Computed values

Task: estimate the r2SCAN result for ZrB₂ in No. 191 (structure type AlB₂, shear plane (0001), shear direction [2-1-10], other σij = 0).
Answer: distance between the Zr-B neighbours that the load stretches most (at 0% shear strain) 2.549 Å, distance between the Zr-B neighbours that the load stretches most (at 1.4% shear strain) 2.565 Å, distance between the Zr-B neighbours that the load stretches most (at 3.5% shear strain) 2.590 Å, distance between the Zr-B neighbours that the load stretches most (at 7% shear strain) 2.636 Å, distance between the Zr-B neighbours that the load stretches most (at 10.5% shear strain) 2.686 Å and distance between the Zr-B neighbours that the load stretches most (at 14% shear strain) 2.740 Å